Computed values

Crystal & Space group & System & Functional & Average lattice constant a (per host unit cell) [angstrom] & Average lattice parameter c referred to the host unit cell [angstrom] \\
\hline
Ru & P63/mmc & ordered alloy with Sn on 1 of 16 Ru sites, neutral Ru15Sn cell of symmetry P-6m2 & PBEsol & 2.713 & 4.298 \\